{"formula": "RbKCu₂H₄", "sg": "F4̄3m, no. 216", "xc": "AM05", "highest zone-centre vibration of the computed cell [cm⁻¹]": 1740, "Poisson's ratio (Hill average)": 0.253, "longitudinal speed of sound in a polycrystal [km/s]": 4.275, "transverse speed of sound in a polycrystal [km/s]": 2.458, "elastic Debye temperature [K]": 335.8}
{"formula": "Au₄Sn₃Sb", "sg": "Pmm2, no. 25", "xc": "PET-OMat-S (machine-learned potential)", "highest zone-centre vibration of the computed cell [cm⁻¹]": 118.5}
{"formula": "Ba₃CaSr₂Fe₂O₁₂", "sg": "P4̄, no. 81", "xc": "PET-OMat-S (machine-learned potential)", "highest zone-centre vibration of the computed cell [cm⁻¹]": 599.4}
{"formula": "Mg₃SiTe", "sg": "Pm3̄m, no. 221", "xc": "r2SCAN", "highest zone-centre vibration of the computed cell [cm⁻¹]": 468.4}
{"formula": "AlIn₃As₄", "sg": "P4̄3m, no. 215", "xc": "PBEsol", "highest zone-centre vibration of the computed cell [cm⁻¹]": 325.9}
{"formula": "La₄PoTe₃", "sg": "Pm3̄m, no. 221", "xc": "PET-MAD-S 1.6 (machine-learned potential)", "highest zone-centre vibration of the computed cell [cm⁻¹]": 136.9, "energy of mixing from LaPo and LaTe in the Fm-3m structure [meV/atom]": 15.66}
{"formula": "Si₈C₆SnGe", "sg": "Pm, no. 6", "xc": "PET-OMat-S (machine-learned potential)", "highest zone-centre vibration of the computed cell [cm⁻¹]": 789.3}
{"formula": "Cs₂AgAuCl₄F₂", "sg": "Fmmm, no. 69", "xc": "SevenNet-l3i5+D3(BJ) (machine-learned potential)", "highest zone-centre vibration of the computed cell [cm⁻¹]": 416.6}